formula  case  theory  remark  net reaction energy to the desorbed, separated products [eV]  ΔE(ads. products), pre-desorption reaction energy [eV]  desorption energy of the gaseous product [eV]
otherwise H-covered 4H-SiC(0001) with bilayer steps  reaction SiH3* + H* → SiH2* + H2(g) (elimination from an adsorbed fragment; the group's H leaves with the other site's H) at an atom of a step's edge and a top atom bonded to it (C-SiH3 and Si-H), 2.62 nm² cell  ωB97M-V//r2SCAN+rVV10 with a CCSD(T) cluster correction  not checked against measurements  1.97  1.93  0.04